Calculated properties

Q: What does harmonic transition-state theory on RPBE//rev-vdW-DF2 give for bond scission in adsorbed SiI4 yielding SiI3* + I* on the Ni/Si termination of NiSi(010) (Miller indices for b < a < c) (remark: an adsorbate has partly split; it probably has a faster way to split; an earlier saddle may be higher; a reactant or product has no intact minimum)?
A: The common logarithm of the rate constant of the back reaction in s⁻¹ per site, at 300 °C and unit coverages is 9.4.

Task: estimate the optB86b-vdW on r2SCAN geometries result for Be_P in hexagonal Mo1 P1 in #187 (remark: not checked against measurements).
Answer: defect formation energy of dissolved Be, chemical potentials fixed by bulk Be and bulk P 1.54 eV

Q: What does PBEsol give for the band of the antisymmetric Ru-O stretch of O bonded to four Ru (the lower in wavenumber of 2 such; one mode per cell) at the reacting site after the step RuCp2 → Ru(C5H5)* + C5H5* on Ru(0001) with 0.25 ML of O in hcp hollows, (2×2) (cell area 1.0 nm²) (remark: not checked against measurements; the product may have lower forms)?
A: The out-of-plane IR intensity per cell is 0.0 km/mol.

Task: estimate the r²SCAN result for an In atom (bonded to 5 O and 1 H; to 6 O without the defect; 2.12 Å from the defect) at an O vacancy holding one H (charge +1; as H on metal; the missing O was bonded to 3 In and 1 Zn; nearest metals In at 2.1 Å, In at 2.2 Å, In at 2.6 Å, Zn at 3.3 Å and In at 3.4 Å) in amorphous In-Zn mixed oxide with a molar In-to-Zn ratio of 5:1 (remark: not checked against measurements; a learned potential made the glass; without the cell's charged background, about 0.2 eV higher per unit of positive charge; with the core hole its sign may differ).
Answer: In 1s binding energy shift without final-state effects, relative to the In average in the defect-free film -0.07 eV and defect-induced initial-state shift in the In 1s binding energy of the same atom 0.32 eV

Q: What does r2SCAN-D4/SMD//B3LYP-D4 give for HF attack on an In(OH)2(H2O)-NHIn(OH)2(H2O) cluster representing InN with In–N bond rupture in aqueous medium (3 added explicit waters, c(etchant) = 1 mol/L, via initial addition of the new group to the metal) (remark: this method missed its lab check; the metal has fewer neighbors than in many solids, so may react far more easily than its film; the metal may hold too few waters; ωB97M-V's barriers on metals are below measured ones; forms with a further bridge, which can be much lower, were left out)?
A: The free energy of activation ΔG_act (25 °C, max. rise from reactants or any prior minimum) is 53.4 kJ mol⁻¹ and the log10 of the reaction rate per bond in 1/s from the Eyring equation at 25 °C with 1 M etchant is 3.4.

Task: estimate the LAK on r2SCAN geometries result for a Ga atom (neighbours O at 1.84, 2.00, 2.00 and 2.05 Å; H at 1.64 Å; nearest metal In at 3.29 Å; 1.64 Å from the defect) at an O vacancy with one H 3.3 Å away (charge -1; as H on metal; the missing O was bonded to 1 In and 2 Ga; the metals nearest to the vacant site are In at 1.5 Å, Ga at 1.7 Å, Ga at 2.7 Å, Ga at 3.5 Å and In at 3.7 Å) in amorphous In-Ga mixed oxide with a molar In-to-Ga ratio of 1:1 (remark: such values missed their lab check; a learned potential made the glass; metals trap two of the electrons, and in HSE06 such forms are almost never as stable as charge +1).
Answer: C_Q(⁷¹Ga) 13.3 MHz and quadrupolar asymmetry 0.78

Task: estimate the DD-RSH-CAM result for Ta_Zr in orthorhombic O3 Pb1 Zr1 in #55 (remark: this charge state isn't settled).
Answer: Ta–O nearest-neighbour bond length for charge -4 1.94 Å and off-centre displacement of the Ta atom at charge -4 0.18 Å

Q: What does HSE06 give for C on N's site next to a vacancy of N in BN in F-43m (charge +1, spin 1/2, about Cs symmetry, nucleus: B with 4 N at 1.55 to 1.60 Å, 2.41 Å from the atom with the most spin, mean of 2 alike) (remark: in a test radical the isotropic part was over 25% off the all-electron value)?
A: The ¹¹B isotropic HFCC is 5.42 MHz and the A_dip(¹¹B) (A∥ = A_iso + 2A_dip) is 0.84 MHz.

Q: What does ωB97M-V/SMD//B3LYP-D4 give for the third intermediate in the aqueous cleavage of the Si-N bond of Si(SiH3)2(NH2)-NHSiH3 (a cluster model of silicon-rich nitride) by water (helped by H3PO4) (3 further explicit waters, etchant at 1 mol/L, associative path; at this point: adduct)?
A: The bond order (Wiberg) of the Si–N linkage to the departing fragment is 0.43, the intrinsic atomic orbital (IAO) charge on the Si center is 1.03 e and the q_IAO(leaving N) is -0.92 e.

Q: What does optB88-vdW//rev-vdW-DF2 give for atomic Cl adsorbed on Si-terminated CoSi2(111) precovered with 4.0 (Cp) per nm² (surface cell area 1.49 nm²) (remark: the same calculation in rev-vdW-DF2 missed its lab check on clean surfaces; the surface itself rearranges; the layer rearranges into a lower form than its reference)?
A: The surface binding energy of the adsorbate, Eb (negative if bound) is -3.36 eV.

Task: estimate the r2SCAN+rVV10 result for the band of the symmetric Mo-C stretch of CH3 bonded to three Mo (one mode per cell) at the reacting site after the step InMe3 → InMe2* + Me* on bare Mo(110) (1.1 nm² cell) (remark: the product may have lower forms).
Answer: mean bond distance of the stretching bonds 2.335 Å and Cartesian interatomic force constant along the bond 3.8 eV/Å²

Q: What does r2SCAN+rVV10 give for the initially clean α-Al2O3(1-102) surface after adsorption of 8.2 HBr molecules per nm² (1.22 nm² surface cell) (remark: a rebuilt layer, which a real surface needn't reach; from a provisional projection)?
A: The average ICOHP per intact Al–O backbond prior to modification, for raised surface Al coordinated to 2 added Br is -6.09 eV and the mean ICOHP per surviving Al–O back bond on the modified surface (lifted surface Al bonded to 2 of the added Br atoms) is -5.98 eV.

Q: What does r2SCAN+rVV10 give for polar orthorhombic (Pca21) HfO2 with C on 3.12% of the anion sites and compensating vacancies on 3.12% of the O sites (stress-free, Hf32C2O60 cell)?
A: The ECN of Hf is 6.6, the mean interatomic distance from Hf to its bonded neighbors is 2.133 Å, the ECN of O is 3.4, the mean interatomic distance from O to its bonded neighbors is 2.130 Å, the ECN of C is 3.4 and the mean interatomic distance from C to its bonded neighbors is 2.222 Å.

Q: What does LDA give for monoclinic (P21/c) ZrO2 with Y on 3.12% of the cation sites and Cl on 1.56% of the anion sites (stress-free, one quasi-random Zr31YO63Cl cell) (remark: not checked against measurements)?
A: The shortest pseudocubic lattice parameter is 5.101 Å, the intermediate pseudo-cubic cell parameter is 5.216 Å and the largest pseudocubic lattice parameter is 5.224 Å.

Q: What does rev-vdW-DF2 give for an ordered monolayer of the amine C4H11N (R-NH2 → RNH2*, R = butyl) on Cu(110) (clean surface) (remark: this kind of calculation missed its lab check)?
A: The SAM packing density with the lowest energy per adsorbate (3.72 vs 4.46 vs 5.58) is 3.72 molecules/nm².

Task: estimate the ωB97X-D3(BJ) result for gaseous GeCl3(hfac)⁺ (doublet, cation of: trichloro(hexafluoroacetylacetonato)germane).
Answer: Cl-Ge-O bond angle (min.) 71 deg, largest chlorine–germanium–oxygen bond angle 164 deg and O–Ge–O angle 67 deg